a free-standing (111) film of 5 cation layers cut from monoclinic (P21/c) Hf0.5Zr0.5O2, Hf and Zr in alternate planes, with 1 × (O replaced by 2 Cl) on each face per 49 Å² cell by r2SCAN+rVV10 (remark: not checked against measurements) => distance between cation planes 1 and 2, counting inward from the surface (average of top and bottom faces) 2.827 Å, distance between cation planes 2 and 3, counting inward from the surface (average of top and bottom faces) 2.822 Å
Pca2_1 HfO2 (010) slab in vacuum (6 cation layers), [001] polar axis, added O coverage of 2 per 26 Å² on each face, bound as peroxide by r2SCAN+rVV10 (remark: not checked against measurements) => interplanar spacing of cation planes 1 and 2, indexed from the surface with the higher vacuum energy level 2.341 Å, interplanar spacing of cation planes 2 and 3, indexed from the surface with the higher vacuum energy level 2.684 Å, interplanar spacing of cation planes 3 and 4, indexed from the surface with the higher vacuum energy level 2.335 Å, interplanar spacing of cation planes 4 and 5, indexed from the surface with the higher vacuum energy level 2.674 Å, interplanar spacing of cation planes 5 and 6, indexed from the surface with the higher vacuum energy level 2.424 Å
unsupported c-ZrO2(111) film (P-43m, 5 cation layers), at +1.5% biaxial strain, bare, held to its symmetry by r2SCAN+rVV10 (remark: not checked against measurements; keeps its phase only while its symmetry is held) => interplanar spacing of cation planes 1 and 2, indexed from the surface with the higher vacuum energy level 2.853 Å, interplanar spacing of cation planes 2 and 3, indexed from the surface with the higher vacuum energy level 2.902 Å, interplanar spacing of cation planes 3 and 4, indexed from the surface with the higher vacuum energy level 2.899 Å, interplanar spacing of cation planes 4 and 5, indexed from the surface with the higher vacuum energy level 2.854 Å
a free-standing (11-20) film of 10 cation layers cut from wurtzite (P63mc) ZnO, at -2% biaxial strain, bare by r2SCAN+rVV10 (remark: not checked against measurements) => distance between cation planes 1 and 2, counting inward from the surface (average of top and bottom faces) 1.402 Å, distance between cation planes 2 and 3, counting inward from the surface (average of top and bottom faces) 1.721 Å, distance between cation planes 3 and 4, counting inward from the surface (average of top and bottom faces) 1.629 Å, distance between cation planes 4 and 5, counting inward from the surface (average of top and bottom faces) 1.670 Å, distance between cation planes 5 and 6, counting inward from the surface (average of top and bottom faces) 1.646 Å
freestanding (100)-oriented film of GeO2 in the α-PbO2 structure (Pbcn, 5 cation layers thick), hkl relative to a 4.3 Å × 5.3 Å × 4.8 Å cell, unpassivated by r2SCAN+rVV10 (remark: not checked against measurements) => distance between cation planes 1 and 2, counting inward from the surface (average of top and bottom faces) 2.117 Å, distance between cation planes 2 and 3, counting inward from the surface (average of top and bottom faces) 2.152 Å
a free-standing (110) film of 3 cation layers cut from rutile (P42/mnm) TiO2, bare by r2SCAN+rVV10 (remark: not checked against measurements) => distance between cation planes 1 and 2, counting inward from the surface (average of top and bottom faces) 3.244 Å